First-principles data

optB88-vdW//rev-vdW-DF2 gives the surface reaction CH3O_ads → HCHO_ads + H_ads on RhAl(110), Al/Rh termination (remark: not checked against measurements) a reaction energy (each species adsorbed separately) of 0.46 eV.
optB88-vdW//rev-vdW-DF2 predicts that SiFN(CH3)2(a) → N(CH3)2(a) + SiF(a) at the Si-terminated NiSi2(111) surface (remark: not checked against measurements) has a reaction energy (each species adsorbed separately) of 0.33 eV.
optB88-vdW//r2SCAN+rVV10 gives the reaction Ru(tmm)(CO)3 → Ru(tmm)(CO)2* + CO* (Ru(tmm)(CO)3 = tricarbonyl(trimethylenemethane)ruthenium) at a full inhibitor layer of hexafluoroacetylacetone (enol) (bound by Hhfac → C5HO2F6* + ½ H2; 2.7 per nm²) on clean Cu(111) surface (1.48 nm² of surface per supercell) (remark: not checked against measurements; a product has no bond to the surface, and might desorb; the inhibitors move aside, over an unknown barrier) a reaction energy (from the separated reactants to the adsorbed products) of 0.76 eV.
optB88-vdW//rev-vdW-DF2 predicts that Al(CH3)F2* → Al(CH3)F* + F* on Ru(0001) (remark: this method puts whole depositions too far uphill) has a reaction energy (each species adsorbed separately) of 0.86 eV.
rev-vdW-DF2 gives the surface reaction IrF6(ads) + AlH3(ads) → IrF5(ads) + AlH3F(ads) on Ir(111) (remark: this method puts whole depositions too far uphill; a bond is so stretched that an adsorbate may be little more than its pieces) a reaction energy (each species adsorbed separately) of -3.12 eV.
rev-vdW-DF2 predicts that the reaction CH* → C* + H* on Al/Sc-terminated Al3Sc(111) precovered with 14.6 N per nm² (slab area 1.16 × 10⁻¹⁴ cm² per cell) (remark: not checked against measurements; the surface itself rearranges; the layer rearranges into a lower form than its reference; the layer rearranges into a higher form than its reference, and a lower one may exist; the layer has a lower arrangement that the search missed; may include a further rebuilding of the surface) has a reaction energy (each species adsorbed separately) of -0.98 eV.
optB88-vdW//r2SCAN+rVV10 gives the reaction Ru(EtCp)2 → C14H17Ru* + H* (by C-H scission; Ru(EtCp)2 = bis(ethylcyclopentadienyl)ruthenium) at a full inhibitor layer of 3-hexyne (bound by hexyne → C6H9* + ½ H2; 3.3 per nm²) on bare Mo(110) (1.54 nm² cell) (remark: not checked against measurements; the inhibitors move aside, over an unknown barrier) a reaction energy (from the separated reactants to the adsorbed products) of 0.23 eV.
HSE06-D3(BJ)//r2SCAN+rVV10 gives the etch step (*Si)SiCl3 + Cl2(g) → *SiCl + SiCl4(g) (Cl2 breaking the last Si-Si back bond; once the site has reacted with 2 HCl) on Si(100)-(2×1), with one H on each dimer atom (1.18 nm² cell) (remark: not checked against measurements; a ligand bridges two atoms, which the equation doesn't show; other bonds change too) a reaction energy (from the separated reactants to the separated products) of -0.97 eV.
r2SCAN+rVV10//rev-vdW-DF2 gives the step in which adsorbed Al(CH3)3Cl and adsorbed TaCl4 react to give adsorbed Al(CH3)2Cl and adsorbed Ta(CH3)Cl4 on Al-terminated Al3Ta(110) (remark: this method puts whole depositions too far uphill; the program warned about an electronic state) a reaction energy (each species adsorbed separately) of -0.04 eV.
r2SCAN+rVV10 gives the reaction thiophene → C4H3S* + H* (by C-H scission, on the surface's metal atoms) on clean TiN(100) (1.16 nm² of surface per supercell) (remark: not checked against measurements) a reaction energy (from the separated reactants to the adsorbed products) of -0.33 eV.
optB88-vdW//rev-vdW-DF2 predicts that WOCl3* → WOCl2* + Cl* on W(110) (remark: this method puts whole depositions too far uphill) has a reaction energy (each species adsorbed separately) of -0.30 eV.
optB88-vdW//rev-vdW-DF2 predicts that the decomposition CH2C(CH2)NH2* → CH2C(CH2)NH* + H* over Ni-terminated δ-Ni2Si(100), indexed with b < a < c (remark: not checked against measurements) has a reaction energy (each species adsorbed separately) of 0.54 eV.
RPBE//rev-vdW-DF2 gives CHCHCHC_ad → CHCHC_ad + CH_ad on ZrSi2(021) (Si-term., c < a < b) (remark: not checked against measurements) a reaction energy (each species adsorbed separately) of -0.70 eV.
HSE06-D3(BJ)//r2SCAN+rVV10 predicts that the reaction SiH2Cl* → SiH* + HCl(g) (elimination from an adsorbed fragment; the group's Cl leaves with one of its own H atoms) at the two atoms of one dimer (Ge-SiH2Cl and Ge-H) on H-terminated Ge(001)-(2×1) except at the reaction site (slab model with a 2.56 nm² lateral cell) (remark: not checked against measurements) has a reaction energy (to the separated products) of 2.71 eV, a reaction energy (to the adsorbed products, before desorption) of 2.39 eV and a desorption energy of the gaseous product of 0.33 eV.
HSE06-D3(BJ)//r2SCAN+rVV10 predicts that the reaction [CHO2]* + Ru(tmm)(CO)3 → [CHO2]Ru(tmm)(CO)2* + CO (Ru(tmm)(CO)3 = tricarbonyl(trimethylenemethane)ruthenium) at a full inhibitor layer of HCOOH (bound by HCOOH + OH* → CHO2* + H2O; 4.1 per nm²) on amorphous SiO2 with 4.1 OH/nm² (1.45 nm² of surface per supercell) (remark: not checked against measurements; one patch of a glass that a learned potential made; the slab has a lower form) has a reaction energy (from the separated reactants to the adsorbed products) of 0.97 eV.
rev-vdW-DF2 predicts that the reaction CO* → C* + O* on Si-terminated CoSi2(111) (remark: not checked against measurements; the surface itself rearranges) has a reaction energy (each species adsorbed separately) of 1.48 eV.
rev-vdW-DF2 on r2SCAN+rVV10 geometries predicts that the reaction Si-O + NH3 → Si-NH2 + H-O of one molecule with one Si-O bond in amorphous SiOCN with 11% H (modelled as Si40O40N18C10H14) (at one 1.65 Å bond picked for a low transition state and for a low product, with the attacked Si bonded to 2 O and 2 N, and the leaving O to 2 Si at an angle of 134° to the bond) (remark: the same calculation in r2SCAN+rVV10 missed its lab check on reaction energies; the glass is a bond-switching model) has a reaction energy (from the free gas and the empty glass, negative if favourable) of -0.90 eV.
rev-vdW-DF2 gives the surface reaction Al(CH3)2Cl2* + Cu* → Al(CH3)Cl2* + Cu(CH3)* on the Al-terminated (001) surface of θ-CuAl2 (remark: this method puts whole depositions too far uphill; the surface itself rearranges) a reaction energy (each species adsorbed separately) of -0.03 eV.
rev-vdW-DF2 gives bond cleavage in CH3OH* yielding CH3O* + H* on ε-TaN(10-11) terminated by N atoms (remark: not checked against measurements) a reaction energy (each species adsorbed separately) of -1.81 eV.
rev-vdW-DF2 gives the reaction MoF* + H* → Mo* + HF* on Si-terminated hexagonal MoSi2(10-11) (remark: this method puts whole depositions too far uphill) a reaction energy (each species adsorbed separately) of 2.06 eV.
RPBE//rev-vdW-DF2 predicts that the formation of SiH2* and an adsorbed iodine atom from SiH2I* on silicon-terminated C49-type TiSi2(021) (Miller indices for a < c < b) (remark: not checked against measurements) has a reaction energy (each species adsorbed separately) of -0.27 eV.
ωB97M-V//r2SCAN+rVV10 gives the reaction O-H* + HfCp2Me2 → O-Hf(C5H5)2Me* + CH4 (HfCp2Me2 = bis(cyclopentadienyl)dimethylhafnium) at a full inhibitor layer of butanethiol (bound by BuSH + OH* → C4H9S* + H2O; 3.3 per nm²) on amorphous HfO2 with 6.7 OH/nm² (1.19 nm² of surface per supercell) (remark: not checked against measurements; a surface atom is drawn up, over an unknown barrier; one patch of a glass that a learned potential made; the separated products may be too high) a reaction energy (from the separated reactants to the separated products) of -0.58 eV.
rev-vdW-DF2//r2SCAN+rVV10 gives the reaction [CHO2]* + MoCl5 → Cl* + [CHO2]MoCl4* at a full inhibitor layer of HCOOH (bound by HCOOH + OH* → CHO2* + H2O; 4.5 per nm²), less one molecule per cell, on amorphous Al2O3 with 7.2 OH/nm² (1.11 nm² of surface per supercell) (remark: not checked against measurements; one patch of a glass that a learned potential made; other bonds change too; the slab has a lower form) a reaction energy (from the separated reactants to the adsorbed products) of -0.23 eV.
RPBE//r2SCAN+rVV10 gives the reaction SiMe2(NMe2)2 → SiC6H18N2(H)* (in which the surface's O-H bond parts, with what it took from the surface in brackets; SiMe2(NMe2)2 = bis(dimethylamino)dimethylsilane) on disordered RuO2 layer on Ru(0001), with 3.8 OH per nm² (a model of ruthenium's native oxide) (1.57 nm² cell) (remark: not checked against measurements; its electronic state is in doubt; one patch of a glass that a learned potential made) a reaction energy (from the separated reactants to the adsorbed products) of 0.28 eV.
RPBE//rev-vdW-DF2 gives cyclo[C(CHCH)CCHCHCH]_ad + O_ad → cyclo[C(CCH)CCHCHCH]_ad + OH_ad on the (211) surface of Rh (remark: not checked against measurements) a reaction energy (each species adsorbed separately) of -0.30 eV.
r2SCAN+rVV10//rev-vdW-DF2 gives the reaction RuO4* → RuO3* + O* on Al-terminated RuAl(100) (remark: this method puts whole depositions too far uphill; the surface itself rearranges) a reaction energy (each species adsorbed separately) of -0.05 eV.
optB88-vdW//rev-vdW-DF2 gives the reaction Ni(CH2CHCH2)(Cp)* → Ni(CH2CHCH)(Cp)* + H* on Ni(111) (remark: this method puts whole depositions too far uphill) a reaction energy (each species adsorbed separately) of -1.55 eV.
r2SCAN on r2SCAN+rVV10 geometries gives the reaction Si-O + HCl → Si-Cl + H-O of one molecule with one Si-O bond in P-doped silica glass (PSG, atomic P/Si = 1/8, Si32P4O74 supercell) (average of 3 typical bonds) (remark: the same calculation in r2SCAN+rVV10 missed its lab check on reaction energies; the glass is a bond-switching model) a reaction energy (from the free gas and the empty glass, negative if favourable) of 1.00 eV.
rev-vdW-DF2 gives the surface reaction CCN_ads → C2_ads + N_ads on NiAl(110), Al/Ni termination (remark: not checked against measurements) a reaction energy (each species adsorbed separately) of -0.27 eV.
RPBE//rev-vdW-DF2 gives the surface reaction CH2CHCH_ads → CHCHCH_ads + H_ads on NiSi(111), Ni/Si termination (remark: not checked against measurements) a reaction energy (each species adsorbed separately) of -0.31 eV.
PBE0-D3(BJ) on r2SCAN+rVV10 geometries predicts that the reaction P-O + HF → P-F + H-O of one molecule with one P-O bond in borophosphosilicate glass with three B and two P to 14 Si (modelled as Si28B6P4O75) (at one 1.57 Å bond picked as typical, with the attacked P bonded to 4 O, and the leaving O to 1 P and 1 Si at an angle of 134° to the bond) (remark: the same calculation in r2SCAN+rVV10 missed its lab check on reaction energies; the glass is a bond-switching model) has a reaction energy (from the free gas and the empty glass, negative if favourable) of -0.14 eV.
r2SCAN+rVV10//rev-vdW-DF2 predicts that Nb(N(CH3)2)5* → Nb(N(CH3)2)4* + N(CH3)2* on the Si-terminated NbSi2(10-12) surface (remark: this method puts whole depositions too far uphill) has a reaction energy (each species adsorbed separately) of -2.75 eV.